First-principles data

Task: estimate the r²SCAN+rVV10//rev-vdW-DF2 result for the reaction RuCl4(g) + 2 [Al(CH3)2Cl]2(g) → Ru(s) + 4 Al(CH3)Cl2(g) + 4 CH3(g) (remark: this method missed its lab check, putting depositions too far uphill).
Answer: reaction energy without zero-point or thermal corrections 3.31 eV, reaction free energy at 200 °C with each gas at 1 bar -0.85 eV, reaction free energy at 300 °C with each gas at 1 bar -1.61 eV and reaction free energy at 400 °C with each gas at 1 bar -2.36 eV

Task: estimate the RPBE//rev-vdW-DF2 result for the net reaction W(C6H6)2(gas) + 6 HCHO(gas) → W(solid) + 6 C2H2(gas) + 6 CO(gas) + 6 H2(gas) (remark: this method missed its lab check, putting depositions too far uphill).
Answer: reaction energy without zero-point or thermal corrections 12.44 eV, reaction free energy at 200 °C with each gas at 1 bar 3.07 eV, reaction free energy at 300 °C with each gas at 1 bar 1.44 eV and reaction free energy at 400 °C with each gas at 1 bar -0.21 eV

Task: estimate the r²SCAN+rVV10//rev-vdW-DF2 result for the reaction Zr(CH3O)(MeCp)2(CH3)(g) + 2/3 Si3H8(g) → ZrSi2(s) + MeCpH(g) + cyclo[C(CH2)CHCHCHCH](g) + 1/2 C2H4(g) + HCHO(g) + 11/3 H2(g) (MeCpH: 1-methylcyclopentadiene) (remark: this method missed its lab check, putting depositions too far uphill).
Answer: reaction energy without zero-point or thermal corrections 4.83 eV, reaction free energy at 200 °C with each gas at 1 bar 1.02 eV, reaction free energy at 300 °C with each gas at 1 bar 0.33 eV and reaction free energy at 400 °C with each gas at 1 bar -0.35 eV

Task: estimate the optB88-vdW//rev-vdW-DF2 result for the reaction 1/2 [Cu(Me-amd)]2(g) + 1/4 O2(g) → Cu(s) + 2/3 HMe-amd(g) + 1/3 CH3NC(CH3)NCO(g) + 1/6 H2O(g) (HMe-amd: N,N'-dimethylacetamidine, Me-amd: N,N'-dimethylacetamidinate) (remark: this method missed its lab check, putting depositions too far uphill).
Answer: reaction energy without zero-point or thermal corrections -1.18 eV, reaction free energy at 200 °C with each gas at 1 bar -1.60 eV, reaction free energy at 300 °C with each gas at 1 bar -1.69 eV and reaction free energy at 400 °C with each gas at 1 bar -1.77 eV

Q: What does RPBE//rev-vdW-DF2 give for the reaction Ru(acac)2(CO)2(g) + 4 Al(CH3)2Cl(g) + 2 H2(g) → RuAl2(s) + 2 Al(CH3)Cl2(g) + CH3CCC(CH3)O(g) + CH3CHO(g) + CH3CCH(g) + 2 CO(g) + 6 CH3(g) + 2 H2O(g) (acac: acetylacetonate) (remark: this method missed its lab check, putting depositions too far uphill)?
A: The reaction energy without zero-point or thermal corrections is 12.86 eV, the reaction free energy at 200 °C with each gas at 1 bar is 6.34 eV, the reaction free energy at 300 °C with each gas at 1 bar is 5.11 eV and the reaction free energy at 400 °C with each gas at 1 bar is 3.90 eV.

Task: estimate the optB88-vdW//rev-vdW-DF2 result for the reaction MoO2Br2(g) + 3 SiCl4(g) + 8 H2(g) → MoSi2(s) + SiBr2(g) + 12 HCl(g) + 2 H2O(g) (remark: this method missed its lab check, putting depositions too far uphill).
Answer: reaction energy without zero-point or thermal corrections 9.10 eV, reaction free energy at 200 °C with each gas at 1 bar 6.83 eV, reaction free energy at 300 °C with each gas at 1 bar 6.28 eV and reaction free energy at 400 °C with each gas at 1 bar 5.75 eV

Task: estimate the optB88-vdW//rev-vdW-DF2 result for the reaction HfCp2Cl2(g) + SiH3CH3(g) → HfSi(s) + 15/7 CpH(g) + 2/7 CH4(g) + 2 HCl(g) (remark: this method missed its lab check, putting depositions too far uphill).
Answer: reaction energy without zero-point or thermal corrections 4.42 eV, reaction free energy at 200 °C with each gas at 1 bar 2.73 eV, reaction free energy at 300 °C with each gas at 1 bar 2.40 eV and reaction free energy at 400 °C with each gas at 1 bar 2.07 eV

Q: What does optB88-vdW//rev-vdW-DF2 give for the reaction Ni(tmeda)Cl2(g) + 1/2 CH3OH(g) → Ni(s) + tmeda(g) + 1/2 CO(g) + 2 HCl(g) (tmeda: tetramethylethylenediamine) (remark: this method missed its lab check, putting depositions too far uphill)?
A: The reaction energy without zero-point or thermal corrections is 1.58 eV, the reaction free energy at 200 °C with each gas at 1 bar is -0.23 eV, the reaction free energy at 300 °C with each gas at 1 bar is -0.54 eV and the reaction free energy at 400 °C with each gas at 1 bar is -0.85 eV.